- La2SeF4 (R-3m): r²SCAN+rVV10 energy of formation -4.07 eV per atom
- Sc2Rh5B2 (Pbam): DFT-r2SCAN energy of formation -0.78 eV per atom
- BaFe2OS2 (Pmmn): DFT-r2SCAN energy of formation -1.50 eV per atom
- C11b niobium disilicide (I4/mmm): DFT-PBE energy of formation -0.45 eV per atom [experiment: NbSi2 (P6222): formation enthalpy -138.2 kJ/mol]
- zircon-type ytterbium orthovanadate: DFT-r2SCAN energy of formation -3.08 eV per atom
- NaGa2Bi2 (P63/mmc): DFT-r2SCAN energy of formation -0.13 eV per atom
- C4H10O3Se3 (P1): r²SCAN+D4 energy of formation -0.27 eV per atom
- LiBeH3 (Pnma): DFT-r2SCAN energy of formation -0.16 eV per atom
- CdGe2I6 (Pm): r²SCAN+D4 energy of formation -0.39 eV per atom
- Ba3PtCd5 (C2): DFT-r2SCAN energy of formation -0.45 eV per atom
- rhodium silicide (Pnma), non-spin-polarized: DFT-r2SCAN energy of formation -0.85 eV per atom [experiment: RhSi (P213): formation enthalpy -122.17 kJ/mol]
- NaBeN (Cmce): r²SCAN+rVV10 energy of formation -0.78 eV per atom
- CaNi2Ge (R-3m): DFT-r2SCAN energy of formation -0.42 eV per atom
- barium metaniobate (Pbam): DFT-r2SCAN energy of formation -3.12 eV per atom
- GaCrIrO6 (P42nm): DFT-r2SCAN energy of formation -1.61 eV per atom
- NiCo2FeSe8 (P-1): r²SCAN+rVV10 energy of formation -0.34 eV per atom